Rh5PtAl6 (space group C2/m) by HSE06 -> DOS within ~0.4 eV of EF 0.225 states/eV per atom
Na2TiF6 (space group P-31m, #162) by HSE06 -> length of lattice vector a 5.404 Å, lattice constant c 4.655 Å
Ta4Cu3 (space group P6/mmm, #191) by r2SCAN -> calculated energy gap 0.00 eV
In5N3P2 (space group R3m, #160), (11-20) surface plane, d_slab = 3.7 Å by HSE06 -> calculated direct band gap 2.265 eV
ZrRh3Ge2 (space group P63/mmc), (10-10) surface, 11.0 Å film by r2SCAN -> mean distance to the closest neighbouring atom 2.531 Å, distance between the top and bottom atomic planes of the slab 9.717 Å, smallest interatomic separation 2.374 Å
NaMoTl2F6 (space group Fm-3m, #225), germanium substitutional on thallium (Ge_Tl), sublattice concentration 1/8 by HSE06 (remark: doubtful: the moment doesn't fit the electron count, so bands are partly filled on this k-mesh) -> calculated max. energy gap near EF 2.631 eV, calculated energy gap between occupied and unoccupied states 0.000 eV, net spin magnetic moment per cell 12 μ_B, largest single-site spin moment (m_max) 1.972 μ_B
NaCd4P3 (space group R-3m, #166) by HSE06 -> E_form -0.24 eV atom⁻¹
WRh2Co (space group Ama2), (100) surface, 8.5 Å film by optB88-vdW -> DOS within ~0.2 eV of EF 0.937 states/eV per atom, spin polarization P close to the Fermi level -19.09 %, largest single-site spin moment (m_max) 0.872 μ_B
MgCuAs (space group P63mc, #186), (10-10) surface plane, d_slab = 10.6 Å by PBEsol -> vacuum work function 4.53 eV
Hf5N4 (space group I4/m, #87), (001) surface plane, d_slab = 9.1 Å by r2SCAN+SOC (remark: doubtful: it includes the strain energy of another functional's geometry) -> surface energy 1.66 J/m²
KZn4P3 (space group R-3m, #166), (11-20) surface plane, d_slab = 8.0 Å by r2SCAN+rVV10 -> ionisation energy 4.43 eV
KNa2BO3 (space group Pmmn, #59), strontium substitutional on sodium (Sr_Na), sublattice concentration 1/8 by r2SCAN+D4 -> substitution energy 0.88 eV
Na5Li3 (space group Im-3m) by mBEEF -> volume per atom 29.6 Å³ per atom
MgZrPdCu (space group F-43m, #216), neutral zirconium vacancy (V_Zr), supercell size: 32 atoms by r2SCAN -> DOS within ~0.4 eV of EF 0.610 states/eV per atom
HfTaGe (space group P4/nmm, #129) by rev-vdW-DF2 (remark: doubtful: it includes the strain energy of another functional's geometry) -> E_form -0.54 eV atom⁻¹
Cr4AlGeC2 (space group P-6m2), (11-20) surface, 5.7 Å film by HSE06 -> calculated energy gap 0.00 eV
NaBH4 (space group P42/nmc), (110) surface, 9.0 Å film by sX-LDA -> conduction band minimum below the vacuum level 1.03 eV
Ba2NbN3 (space group C2/c, #15), (001) surface plane, d_slab = 6.6 Å by r2SCAN -> calculated direct band gap 2.160 eV
VCu2 (space group P6/mmm, #191), (10-10) surface plane, d_slab = 10.7 Å by r2SCAN+rVV10 (remark: doubtful: it includes the strain energy of another functional's geometry) -> surface energy 2.86 J/m²
SrRh2Ga2 (space group Cmme, #67) by r2SCAN -> DOS within ~0.4 eV of EF 0.385 states/eV per atom
Fe3Ir8 (space group C2/m, #12), (100) surface plane, d_slab = 4.1 Å by r2SCAN (remark: doubtful: it includes the strain energy of another functional's geometry) -> surface energy 3.01 J/m²
Te5S (space group P1, #1) by rVV10 (remark: doubtful: the gap is so narrow that the bands may be inverted) -> electron effective mass m* 0.08 m_e
Ca3Mg2Cu2As4 (space group P-3m1, #164) by r2SCAN -> calculated max. energy gap near EF 0.567 eV, calculated energy gap between occupied and unoccupied states 0.567 eV
Hg2SrZnO4 (space group P2/m) by vdW-DF2 -> calculated energy gap 1.47 eV
In3N2P (space group Cmc21, #36), gallium substitutional on indium (Ga_In) (site 3 of 3), sublattice concentration 1/12 by HSE06 -> DOS within ~0.4 eV of EF 0.035 states/eV per atom
CrNi6Sn (space group P4/mmm) by r2SCAN -> DOS within ~0.4 eV of EF 1.031 states/eV per atom, spin polarization P close to the Fermi level 38.92 %, largest single-site spin moment (m_max) 2.469 μ_B
NiCu5 (space group C2/m, #12), (100) surface plane, d_slab = 7.5 Å by MEAM (force field) -> surface energy 1.44 J/m²
Mo2Al (space group P-3m1, #164), (10-11) surface plane, d_slab = 4.4 Å by r2SCAN -> surface energy 2.46 J/m²
AgTl2CrCl6 (space group C2/m), In substituting for Tl, 1 in 8 by GAM (remark: doubtful) -> calculated max. energy gap near EF 0.829 eV
MgIrRhAl (space group F-43m, #216) by AM05 -> DOS within ~0.4 eV of EF 0.331 states/eV per atom
CaO3 (space group Aea2, #41), (100) surface plane, d_slab = 11.3 Å by optB88-vdW -> ionisation energy 4.51 eV
Cs2PdSe2 (space group Immm, #71) by r2SCAN -> K0 28 GPa